r²SCAN+rVV10 predicts that CH2F2(ads) on bare cubic-phase TaN(100), distorted (coverage 0.65 per nm², intact) (remark: the thin slab distorts; the surface is metastable, as it has a lower form) has a shortest bond from adsorbate F to surface Ta of 2.52 Å, a largest change in C-F bond length on adsorption of 0.019 Å and a largest change in C-H bond length on adsorption of -0.005 Å.